Calculated properties

* amorphous Al0.9Pr0.1O1.5 on 4H-SiC: r²SCAN with hybrid band edges (remark: a learned potential made the glass; this method failed a lab check: barrier for electrons; 4f levels left out) conduction band offset (CBO, barrier for electrons) 0.885 eV
* Nb3Au on AlN(10-10): r²SCAN with HSE06 band edges (remark: this method failed its lab check) n-type SBH 2.55 eV, p-type SBH 3.06 eV
* CuPd(110) on HfSiO4(101) (zircon structure): r²SCAN+rVV10 with HSE06 band edges n-type SBH 4.01 eV
* Yb/O-terminated diamond(100) Schottky contact: r²SCAN with HSE06 band edges (remark: this method failed its lab check) n-type SBH 4.62 eV, p-type SBH 0.67 eV
* I4/mmm Pt2Si(112) on Pbam Ca2SnO4(101): r²SCAN+rVV10 with HSE06 band edges (remark: this method failed a lab check: a barrier's change between two metals on one substrate) n-type SBH 1.45 eV, p-type SBH 3.02 eV
* Pm-3m PaIr3(110) on P63/mmc SrCuAs(10-12): r²SCAN+rVV10 with HSE06 band edges (remark: this method failed a lab check: a barrier's change between two metals on one substrate) n-type SBH 0.59 eV, p-type SBH -0.07 eV
* monolayer h-BN on Cd(10-10): r²SCAN+rVV10 with HSE06 band edges n-type SBH 2.652 eV, p-type SBH 2.969 eV
* Hf5Si3/Si(111) Schottky contact, with In segregation: r²SCAN with HSE06 band edges (remark: this method failed its lab check) n-type SBH 0.40 eV, p-type SBH 0.72 eV
* W5Si3-type V5Si3(110) on zircon TbVO4(100): r²SCAN+rVV10 with HSE06 band edges (remark: this method failed a lab check: a barrier's change between two metals on one substrate; 4f levels left out) n-type SBH 0.40 eV, p-type SBH 4.05 eV
* ScRh3/Si(110) Schottky contact: r²SCAN with HSE06 band edges (remark: this method failed its lab check) n-type SBH 0.61 eV, p-type SBH 0.51 eV
* Pd5B2/AlN(10-10) Schottky contact: r²SCAN with HSE06 band edges (remark: this method failed its lab check) n-type SBH 2.91 eV, p-type SBH 2.70 eV
* Sc5Si3/ZnO(000-1) Schottky contact: r²SCAN with HSE06 band edges (remark: this method failed its lab check) n-type SBH -0.60 eV, p-type SBH 3.10 eV
* monolayer WSe2 on TiS2: r²SCAN+rVV10 with HSE06 band edges (remark: this method failed a lab check: a barrier's change between two contacts, against spectra) n-type SBH 1.872 eV, p-type SBH -0.123 eV
* BaSi on ZnTe(001): r²SCAN with HSE06 band edges (remark: this method failed its lab check) n-type SBH 0.63 eV, p-type SBH 1.33 eV
* cubic TaN(100) on orthorhombic Ag2BaSnS4(001): r²SCAN+rVV10 with HSE06 band edges (remark: this method failed a lab check: a barrier's change between two metals on one substrate) n-type SBH 0.33 eV, p-type SBH 0.99 eV
* amorphous Ga0.9Ti0.1O1.55/InAlAs2 heterojunction: r²SCAN with hybrid band edges (remark: a learned potential made the glass; this method failed its lab check) conduction band offset (CBO, barrier for electrons) 0.119 eV, valence band offset (VBO, barrier for holes) 3.359 eV
* Ni2Si/AlP(001) Schottky contact: r²SCAN with HSE06 band edges (remark: this method failed a lab check: a barrier's change between two contacts on one III–V crystal; this method failed a lab check: a barrier's change between two nitrides or other such compounds on Si or Ge) n-type SBH 0.69 eV, p-type SBH 1.56 eV
* tetragonal Ta2Si(112) on rhombohedral Al4C3(0001): r²SCAN+rVV10 with HSE06 band edges (remark: this method failed a lab check: a barrier's change between two metals on one substrate) n-type SBH 0.72 eV, p-type SBH 1.42 eV
* D03-ordered Fe3Al(110) on orthorhombic GdScO3(001): r²SCAN+rVV10 with HSE06 band edges (remark: this method failed a lab check: a barrier's change between two metals on one substrate; 4f levels left out) n-type SBH 2.72 eV, p-type SBH 3.56 eV
* Pt(110)/ML SnSe contact: r²SCAN+rVV10 with HSE06 band edges (remark: the sheet didn't stay whole; this method failed a lab check: a barrier's change between two contacts, against spectra) n-type SBH 0.684 eV, p-type SBH 0.861 eV
* TaB on SiGe(110): r²SCAN with HSE06 band edges (remark: this method failed its lab check) n-type SBH 0.53 eV, p-type SBH 0.51 eV
* Ce(111) on LiYF4(112) (scheelite structure): r²SCAN+rVV10 with HSE06 band edges n-type SBH 2.63 eV
* HfC/4H-SiC(000-1) Schottky contact: r²SCAN with HSE06 band edges (remark: this method failed its lab check) n-type SBH 0.11 eV, p-type SBH 3.03 eV
* Re(0001) on Si3N4(10−10) (β-silicon nitride structure): r²SCAN+rVV10 with HSE06 band edges n-type SBH 3.49 eV
* Tl(0001)/ML ZrNCl contact: r²SCAN+rVV10 with HSE06 band edges (remark: this method failed a lab check: a barrier's change between two contacts, against spectra) n-type SBH 0.118 eV, p-type SBH 2.763 eV
* Ti3Ir/Cd2SeTe(001) Schottky contact: r²SCAN with HSE06 band edges (remark: this method failed its lab check) n-type SBH 0.05 eV, p-type SBH 1.05 eV
* Ti2AlC/GaN(000-1) Schottky contact: r²SCAN with HSE06 band edges (remark: this method failed its lab check) n-type SBH 0.45 eV, p-type SBH 2.70 eV
* monolayer ZrSe3 on Zn(0001): r²SCAN+rVV10 with HSE06 band edges (remark: the sheet didn't stay whole; this method failed a lab check: a barrier's change between two contacts, against spectra) n-type SBH 0.584 eV, p-type SBH 0.64 eV
* interface between Rh(001) and CaF2(110): r²SCAN+rVV10 with HSE06 band edges n-type SBH 4.48 eV
* ErAu2/4H-SiC(0001) Schottky contact: r²SCAN with HSE06 band edges (remark: this method failed its lab check; 4f levels left out) n-type SBH 1.36 eV, p-type SBH 1.77 eV
* Pm-3m ScPd3(110) on Cc Cu2GeSe3(010): r²SCAN+rVV10 with HSE06 band edges (remark: this method failed a lab check: a barrier's change between two metals on one substrate) n-type SBH 0.01 eV, p-type SBH 0.47 eV
* YSb on InP(110): r²SCAN with HSE06 band edges (remark: this method failed a lab check: a barrier's change between two contacts on one III–V crystal; this method failed a lab check: a barrier's change between two nitrides or other such compounds on Si or Ge) n-type SBH -0.05 eV, p-type SBH 1.39 eV